Calculations on boron diffusing via Si⁰–Si³⁺–O at the SiO2/Si(110) interface strained by -1.2% (model A, entry 34: d(Si–Si) = 2.42 Å, ∠Si–O–Si = 143°) with r²SCAN (VASP, relaxed, force limit: 0.015) yield an E_mig of 1.85 eV.

With r²SCAN (VASP, relaxed, force limit: 0.015, spin orbit: False), we obtain for the Ge jump across site 1 (∠Si–O–Si = 118°) along Si³⁺–O–Si⁴⁺ in model A of the Si(001)–SiO2 interface an E_mig of 0.44 eV.

With hybrid DFT (HSE06), we obtain for S hopping along Si²⁺-O-Si³⁺ at a Si(110)/SiO2 interface, model C (across 11: Si-O-Si 135°) an E_mig of 0.85 eV.

Calculations on O hopping along O-Si⁴⁺-O in amorphous SiO2, model A (around 123: Si-O-Si 155° and 147°) at +0.1% strain with r²SCAN (VASP, on a learned potential's structure) yield an E_mig of 1.65 eV.

With r²SCAN (CP2K, on a learned potential's structure, spin orbit: False), we obtain for the As jump across site 4 (∠Si–O–Si = 129°) along Si³⁺–O–Si⁴⁺ in model A of the Si(110)–SiO2 interface an E_mig of 0.52 eV.

With HSE06 (VASP, on relaxed structures, arrangements: 3, spin orbit: False, test path: True), we obtain for the S jump for entry 45 (2.42 Å Si–Si bond, 139° Si–O–Si bridge) of the model C Si(111)–SiO2 interface, following the Ge–Si²⁺–O route with Ge in place of Si⁰ an E_mig of 3.68 eV.

Calculations on Si diffusion via the O–Si⁴⁺–O path at the +0.7%-strained SiO2/Si(001) interface (model A, hop around site 8, ∠Si–O–Si = 134° and 125°) with HSE06 (VASP, on relaxed structures, arrangements: 3, test path: True) yield an E_mig of 0.62 eV.

With PET-MAD (a learned potential, repeats: 2x2x1), we obtain for selenium diffusion via the O–Si⁴⁺–O path around site 21 (∠Si–O–Si = 150° and 141°) in Si(001)/SiO2 interface model B an E_mig of 0 eV.